Computed values

## Sc2Rh4Cu2B [I4/mmm]
DFT (r2SCAN) results
average DOS within approximately ±0.2 eV of the Fermi level: 0.252 states/eV per atom

## C₁₂H₁₂S₄ [P2₁/c], at 1 GPa
r2SCAN+D4 results
computed energy band gap: 1.48 eV

## TiNbRh₆Pb₄ [Cmmm]
hybrid DFT (HSE06) results
computed energy band gap: 0.00 eV

## ordered In₀.₂Ga₀.₈P₀.₈Sb₀.₂ [Imm2], +2% biaxial strain in the (001) plane
PET-MAD-S 1.6+D3(BJ) (machine-learned potential) results
volume: 22.7 Å^3/atom

## Ba₂UAu₂S₅ [C2/m]
optB88-vdW+U+SOC results
me*: 0.40 m_e

## MgZr₂Mo [P4/mmm], +1.5% uniaxial strain along [001]
DFT (LDA) results
computed energy band gap: 0.00 eV

## Ga₄Al₂PSb₅ [P3m1], +2.25% uniaxial strain along [1-100]
DFT (r2SCAN) results
average strain perpendicular to the loading direction: -0.468 %

## ordered Cu₂Si₀.₅Ge₀.₅Te₃ [Cm], -1.6% biaxial strain in the (100) plane
DFT (PBEsol) results
volume: 25.3 Å^3/atom

## Ca2MnSbO6 [C2/m], +2.4% shear strain between [001] and [010]
r2SCANh results
remark: not the ground state
computed energy band gap: 2.02 eV

## Ru₃RhCo₆ [P3m1], +3% uniaxial strain along [1-100]
HSEsol results
remark: doubtful
average DOS within approximately ±0.2 eV of the Fermi level: 0.460 states/eV per atom

## ordered Hf₀.₅Zr₀.₅IrCoIn [P-4m2], -0.8% biaxial strain in the (001) plane
DFT (PBEsol) results
remark: doubtful
E_strained − E_unstrained: 1.405 meV per atom

## ZnPd₂Ag [Fm-3m]
DFT (PBEsol) results
formation energy: -0.30 eV/atom